An O atom (bonded to 2 In and 1 Ga; 3.69 Å from the defect) at an O vacancy holding one H (charge +1; as H on metal; the missing O was bonded to 3 In and 1 Ga; nearest metals In at 1.9 Å, In at 2.1 Å, Ga at 2.4 Å, In at 2.4 Å and Ga at 3.3 Å) in InGaZnO<sub>4</sub> in the amorphous phase was studied in r2SCAN (remark: not checked against measurements; a learned potential made the glass; includes a lasting rearrangement of the glass; without the cell's charged background, about 0.2 eV higher per unit of positive charge; with the core hole its sign may differ), where its ΔE<sub>B</sub>(O 1s, initial state) with respect to the pristine-film O average equals -0.62 eV and its initial-state chemical shift of the O 1s XPS binding energy from the same atom's defect-free value equals 0.03 eV.

The reaction Ru(PhEt)(Et-chd) → Ru(PhEt)* + Et-chd (with further changes of bonds; Ru(PhEt)(Et-chd) = (1-ethyl-1,4-cyclohexadiene)(ethylbenzene)ruthenium) on OH-terminated amorphous SiO<sub>2</sub> (4.1 OH nm⁻²) (1.45 nm² slab cell, gas phase at 10 Pa) was studied in transition-state theory on optB88-vdW//r²SCAN+rVV10 (remark: r2SCAN+rVV10 missed its lab check on sticking probabilities; a higher saddle may lie on the way; a lower path may exist; one patch of a glass that a learned potential made; other bonds change too; the adsorbed and transition states count from slightly different forms of the surface; the products lie above the transition state; the slab has a lower form), where its Arrhenius parameter E<sub>a</sub> for the rate constant from the adsorbed state at 250 °C equals 1.38 eV and its log k (base 10, k in s⁻¹) for the surface reaction from the adsorbed state at 250 °C equals -0.6.

Within r2SCAN, Al on Ti's site at the coherent twin boundary through the cations on (111) in cubic NTi (space group Fm-3m) (remark: not checked against measurements) is found to have a segregation energy at the site closest to the fault plane (negative = bound) of 1.209 eV, a minimum segregation energy among sites near the fault, negative if attractive of -0.123 eV and a change in fault energy per 1% of sites, estimated for a dilute random solid solution of 17.6 mJ/m².

Within rev-vdW-DF2, adsorbed (CH<sub>3</sub>)<sub>3</sub>CN on the Si-terminated (112) surface of tetragonal WSi<sub>2</sub> (slab area 1.66 × 10⁻¹⁴ cm² per cell) (remark: not checked against measurements) is found to have an average formation energy per adsorbate at a coverage of 0.6 nm⁻², relative to gas-phase CH<sub>4</sub>, NH<sub>3</sub> and H<sub>2</sub> of 1.70 eV, an average formation energy per adsorbate at a coverage of 1.2 nm⁻², relative to gas-phase CH<sub>4</sub>, NH<sub>3</sub> and H<sub>2</sub> of 1.71 eV, an average formation energy per adsorbate at a coverage of 1.8 nm⁻², relative to gas-phase CH<sub>4</sub>, NH<sub>3</sub> and H<sub>2</sub> of 1.77 eV, an average formation energy per adsorbate at a coverage of 2.4 nm⁻², relative to gas-phase CH<sub>4</sub>, NH<sub>3</sub> and H<sub>2</sub> of 1.80 eV and an average formation energy per adsorbate at a coverage of 4.2 nm⁻², relative to gas-phase CH<sub>4</sub>, NH<sub>3</sub> and H<sub>2</sub> of 2.60 eV.

A Ga atom (bonded to 4 O; 2.24 Å from the defect) at interstitial H (charge -1; as H on metal; nearest metals Zn at 1.7 Å, In at 2.1 Å, Ga at 2.2 Å, In at 3.2 Å and In at 3.7 Å) in amorphous multicomponent oxide with In, Ga and Zn cations in a mole ratio of 4:1:1 was studied in HSE06 on r²SCAN geometries (remark: such values missed their lab check; a learned potential made the glass; usually not the lowest form at this charge; includes a lasting rearrangement of the glass), where its C_Q(⁷¹Ga) equals -19.2 MHz.

Within ωB97M-V//ωB97X-D3(BJ), the gas-phase dissociation GaMe2(OSiMe3)⁻ → GaMe2 + OSiMe3⁻ (remark: not checked against measurements) is found to have a ΔE of dissociation at 0 K of 2.09 eV.

gaseous MoCp2Br⁻ (singlet, anion of: bromobis(cyclopentadienyl)molybdenum) was studied in r²SCAN-D4//ωB97X-D3(BJ), where its electronic energy difference (triplet minus singlet) equals 0.35 eV.

surface-bound Ir(CH<sub>3</sub>C(O)CC(CH<sub>3</sub>)O)(C<sub>2</sub>H<sub>4</sub>)<sub>2</sub> on iridium (111) was studied in rev-vdW-DF2 (remark: some starts fell apart, so it may be short-lived), where its longest C-O bond length in the adsorbate equals 1.43 Å.

Within HSE06 + Boltzmann transport with a constant mean free path, orthorhombic Ge<sub>2</sub>W (space group Pnma) (crystal structure from r2SCAN, cell edges b, a, c in order of increasing length) (remark: the same calculation in r2SCAN missed its lab check) is found to have a 1/(e·abs(mean R<sub>H</sub>)) at 295 K of 0.599 ×10²² cm⁻³ and a Hall mobility at 295 K divided by the mean free path in nm of 1.08 cm²/(V s).

Within rev-vdW-DF2, a three-layer MoS<sub>2</sub>/WS<sub>2</sub>/WS<sub>2</sub> vdW heterostack with MoS<sub>2</sub> at the bottom and stacking order AbA-CaC-AcA (stacking listed bottom to top, anions in uppercase, layers strained to a common in-plane lattice constant) (remark: not checked against measurements) is found to have a lattice constant a of 3.168 Å, a per-interface interlayer cohesive energy of 22.65 meV Å⁻², an electrostatic potential of the top vacuum region relative to the bottom one of 98.5 mV and an out-of-plane 2D polarization (positive upward) of 0.872 pC/m.

Within scalar-relativistic Hartree-Fock, the argon–zirconium neutral-atom pair in isolation (lowest electronic state found, relative to the separated-atom limit) (remark: not checked against measurements) is found to have an E<sub>int</sub> at R = 2 Å of 4.309 eV, an E<sub>int</sub> at R = 2.2 Å of 2.140 eV, an E<sub>int</sub> at R = 2.4 Å of 1.092 eV, an E<sub>int</sub> at R = 2.6 Å of 0.597 eV, an E<sub>int</sub> at R = 2.8 Å of 0.360 eV and an E<sub>int</sub> at R = 3 Å of 0.240 eV.

HfO<sub>2</sub>/Si(001) interface with a nearby oxygen vacancy (in amorphous HfO<sub>2</sub>, 3.8 Å from interface 1 (HfO<sub>2</sub> on the top Si(001) surface), site bonded to 4 Hf) was studied in HSE06 (remark: one site in one model; one charge is only metastable; this method missed its lab check), where its +1/0 CTL with respect to the VBM of Si equals 1.81 eV, its E<sub>C</sub> − E<sub>t</sub> (+1/0, Si) equals -0.68 eV, its ε(+1/0) − E<sub>VBM</sub>, a-HfO<sub>2</sub> equals 4.11 eV and its E<sub>C</sub> − E<sub>t</sub> (+1/0, a-HfO<sub>2</sub>) equals 1.44 eV.

Within rev-vdW-DF2, COOH adsorbed on W(110) is found to have a shortest O-W distance (adsorbate O, surface W) of 2.15 Å, a shortest C-W distance (adsorbate C, surface W) of 2.11 Å, a longest O-C bond length in the adsorbate of 1.37 Å and an O-H bond length of the adsorbed species of 0.98 Å.

HfCp2Me2 adsorbed on β-Si3N4(0001) with 6.0 NH2 and 6.0 NH per nm² (coverage 0.67 × 10¹⁴ cm⁻², molecular state) was studied in r²SCAN+rVV10, where its q<sub>ads</sub> (Bader, net) equals -0.01 e and its VL shift upon adsorption equals 0.22 eV.

The etch step (*Si)SiH2F + HCl(g) → *SiH + SiH2ClF(g) (HCl breaking the last Si-Si back bond) on Si(111), with one H on each top Si atom (1.15 nm² cell) was studied in transition-state theory on r²SCAN+rVV10 (remark: this method missed its lab check on barriers), where its log10 of the gas-surface reaction rate per open site in s⁻¹ at 1 Torr and 25 °C, gas phase as the initial state equals -14.4, its log10 of the gas-surface reaction rate per open site in s⁻¹ at 1 Torr and 250 °C, gas phase as the initial state equals -7.3, its log10 of the gas-surface reaction rate per open site in s⁻¹ at 1 Torr and 600 °C, gas phase as the initial state equals -3.4, its common logarithm of the elementary-step rate constant in s⁻¹ at 25 °C, referenced to the adsorbed state equals -8.1 and its common logarithm of the elementary-step rate constant in s⁻¹ at 250 °C, referenced to the adsorbed state equals 0.2.

CH<sub>2</sub>CHCH_ad → CHCHCH_ad + H_ad on RhSi(011) (MnP-type, Si-terminated, axes b < a < c) was studied in r²SCAN+rVV10//rev-vdW-DF2 (remark: the same calculation in rev-vdW-DF2 missed its lab check), where its transition-state energy relative to the adsorbed reactant equals 0.74 eV.

An O atom (bonded to 4 In at 2.10 to 2.37 Å) in amorphous In-Ga-Zn oxide (In:Ga:Zn = 5:1:3) (defect-free, quenched sample 3) was studied in HSE06 on r²SCAN geometries (remark: such values missed their lab check; a learned potential made the glass), where its ¹⁷O quadrupole coupling C_Q (eQV_zz/h) equals 0.70 MHz.

the reaction star-C4* → CCC* + C* on Ni-terminated δ-Ni2Si(100) (axes b < a < c) (star-C4: three bare carbon atoms around a fourth) was studied in rev-vdW-DF2 (remark: not checked against measurements; the surface itself rearranges), where its reaction energy for separately adsorbed reactants and products equals -0.08 eV.

Within optB86b-vdW, a 4-layer stack of H-MoTe2 in AbA BcB CaC AcA stacking (sites lettered from the bottom, anions in capitals) (remark: not checked against measurements) is found to have a unit-cell parameter frozen at the single-layer value of 3.518 Å, a per-interface interlayer cohesive energy of 25.31 meV Å⁻², an electrostatic potential of the top vacuum region relative to the bottom one of -114.3 mV and an out-of-plane 2D polarization (positive upward) of -1.012 pC/m.

interstitial Al in organosilicate glass (SiCOH) with a CH3/Si ratio of 2/3 (average of the lowest-energy sites of the cells) was studied in DD-PBE0 on r²SCAN geometries (remark: not checked against measurements; the glass is a bond-switching model), where its (+/2+) charge transition level above the VBM equals 2.71 eV and its (0/+) charge transition level above the VBM equals 7.08 eV.

Within PBE0-D3(BJ), the gas-phase reaction Ge2H6 + H2O → GeH2(GeH3)(OH) + H2 (remark: not checked against measurements) is found to have an enthalpy change of the reaction at 298 K of 5.7 kJ mol⁻¹ and a reaction entropy ΔS<sub>r</sub> (298 K, 1 bar) of -5 J/(mol K).

Within r²SCAN+rVV10, K in place of Pb at the 180° domain wall on (100) in tetragonal PbTiO3 (with a and b clamped to SrTiO3, charge -1, defect at (0, 0, 0) of the non-polar parent's cell, one defect per 65 Å² of wall, wall moving held flat) (remark: not checked against measurements; uncorrected for its images' field, which can attract the wall) is found to have an energy barrier for the DW to step through the point defect, easy direction of motion of 0.241 eV, a ΔE‡ of the domain-wall step through the defect, harder direction of 0.387 eV, an E<sub>a</sub> for domain-wall motion past the defect (overall, easy direction) of 0.493 eV and a ΔE<sub>barrier</sub> for the DW to pass the defect, overall, harder direction of 0.493 eV.

Within transition-state theory on rev-vdW-DF2//r²SCAN+rVV10, the reaction [C5H7O2]* + Hf(OtBu)4 → OtBu* + [C5H7O2]Hf(OtBu)3* (Hf(OtBu)4 = tetrakis(tert-butoxo)hafnium) at a full inhibitor layer of acetylacetone (enol) (bound by Hacac + OH* → C5H7O2* + H2O; 3.3 per nm²) on OH-terminated amorphous HfO<sub>2</sub> (6.7 OH nm⁻²) (1.19 nm² slab cell, gas phase at 10 Pa) (remark: not checked against measurements; a higher saddle may lie on the way; a product has no bond to the surface, and might desorb; an unconfirmed saddle; crowded by its periodic images; one patch of a glass that a learned potential made; with estimated vibrations) is found to have a log10 of the net rate per site in s⁻¹ at 150 °C, ignoring competing reactions of -41.5, a log10 of the net rate per site in s⁻¹ at 250 °C, ignoring competing reactions of -35.1 and a log10 of the net rate per site in s⁻¹ at 350 °C, ignoring competing reactions of -30.8.

Within PBE0-D3(BJ)//ωB97X-D3(BJ), the gas-phase dissociative electron attachment e⁻ + SiMe2(NiPr2) → SiMe2⁻ + NiPr2 (remark: not checked against measurements) is found to have a thermochemical onset at 0 K of 2.30 eV.